Computed values

## Ba2ZrTaO6 (space group Fm-3m)
revTPSS results
remark: doubtful: it includes the strain energy of another functional's geometry
energy of mixing ΔE_mix (reference states: BaZrO3 and BaTaO3, both in space group Pm-3m): -6.068 meV atom⁻¹